Simulation summary

Compound & Symmetry & Case & Functional & Result \\
\hline
B2NP & Pmn21 & under +5.4% shear between [100] and [010] & hybrid DFT (HSE06) & calculated bandgap energy 0.68 eV \\
AuLa2Ge & Amm2 & - & PET-OMat-S (machine-learned potential) & formation enthalpy -0.83 eV/atom \\
PbSrNa2Br6 & R3 & - & DFT (r2SCAN) & static dielectric constant κ 8.3 \\
HfPd5 & Cmmm & - & optB88-vdW & electronic DOS in a window of about ±0.2 eV centered on the Fermi energy 0.365 states/eV per atom \\